At the r²SCAN level, zinc blende GaN with Mg on 16.7% of the cation sites and Si on 16.7% of the cation sites (stress-free, one quasi-random Ga32Mg8Si8N48 cell) (remark: not checked against measurements) shows an energy relative to the wurtzite-type (B4) structure of -1.1 meV per formula unit.
At the HSE06 on r2SCAN+rVV10 geometries level, Al0.67Sc0.33N:Ga (50 cat%), layered hexagonal structure with the layers fixed flat (unstressed, disorder represented by a single Ga24Sc16Al8N48 quasirandom cell) (remark: not checked against measurements) shows an energy relative to the wurtzite-type (B4) structure of 188.8 meV per formula unit.
According to r²SCAN, zinc blende GaN with Lu on 25% of the cation sites (stress-free, one quasi-random Ga36Lu12N48 cell) (remark: not checked against measurements) has an energy relative to the wurtzite-type (B4) structure of 63.1 meV per formula unit.
At the r2SCAN+rVV10 level, layered hexagonal AlN co-doped with 12.5 cat% Ca and 12.5 cat% Ti, held flat (unstressed, disorder represented by a single Al36Ca6Ti6N48 quasirandom cell) (remark: not checked against measurements) shows an energy relative to the wurtzite-type (B4) structure of 164.7 meV per formula unit.
At the HSE06 on r2SCAN+rVV10 geometries level, AlN in the flat-layer P6_3/mmc-type hexagonal structure (planarity imposed), cation sites 18.8% occupied by Hf and 6.25% vacant for charge neutrality (unstressed, disorder represented by a single Al36Hf9N48 quasirandom cell) (remark: not checked against measurements) shows an energy relative to the wurtzite-type (B4) structure of 87.3 meV per formula unit.
According to r²SCAN, layered hexagonal (held flat) AlN with compensating vacancies on 2.08% of the cation sites and compensating vacancies on 2.08% of the N sites (fully relaxed Al47N47 supercell) (remark: not checked against measurements) has an energy relative to the wurtzite-type (B4) structure of 175.1 meV per formula unit.
At the DFT-LDA level, layered hexagonal (held flat) GaN with compensating vacancies on 2.08% of the cation sites and compensating vacancies on 2.08% of the N sites (fully relaxed Ga47N47 supercell) (remark: not checked against measurements) shows an energy relative to the wurtzite-type (B4) structure of 414.0 meV per formula unit.
At the HSE06 on r2SCAN+rVV10 geometries level, sphalerite-structure ZnO:Cd (8.33 at.% of cations) (unstressed, disorder represented by a single Zn44Cd4O48 quasirandom cell) (remark: not checked against measurements) shows an energy relative to the wurtzite-type (B4) structure of 22.8 meV per formula unit.
According to r2SCAN+rVV10, layered hexagonal (held flat) AlN with B on 25% of the cation sites, with the dopants filling whole columns along c (stress-free, Al36B12N48 cell) (remark: not checked against measurements) has an energy relative to the wurtzite-type (B4) structure of 467.4 meV per formula unit.
According to GGA-PBEsol, zinc blende GaN with Nd on 8.33% of the cation sites (stress-free, one quasi-random Ga44Nd4N48 cell) (remark: not checked against measurements; sensitive to the k-mesh or electronic state) has an energy relative to the wurtzite-type (B4) structure of 19.1 meV per formula unit.
At the GGA-PBEsol level, layered hexagonal (held flat) ZnO with Mg on 50% of the cation sites, with the dopants filling whole columns along c (stress-free, Zn24Mg24O48 cell) (remark: not checked against measurements) shows an energy relative to the wurtzite-type (B4) structure of 19.1 meV per formula unit.
At the r2SCAN+rVV10 level, zinc blende Al0.75Sc0.25N with Lu on 2.08% of the cation sites (stress-free, one quasi-random Al35Sc12LuN48 cell) (remark: not checked against measurements) shows an energy relative to the wurtzite-type (B4) structure of 106.4 meV per formula unit.